Calculated properties

With LDA, we obtain for monoclinic Zr2Ni4GaSb (C2/m) a theoretical band gap of 0.00 eV. Experiment gives undoped BaTiO3 (perovskite, P4mm) a band gap of 3.3 eV (approximate). With HSE06, we obtain for Zr substituting for Ti in BaTiO3 (Amm2) (8.33% Zr) a theoretical widest gap near the Fermi level of 3.889 eV and a theoretical gap between filled and empty levels of 3.889 eV.